At the DFT (PBEsol) level, SrLa$_2$S$_2$F$_4$ (No. 139) (-1% equibiaxial strain in (001)) (remark: without LO-TO splitting) shows a highest-frequency Γ mode without LO–TO splitting of 381 cm⁻¹.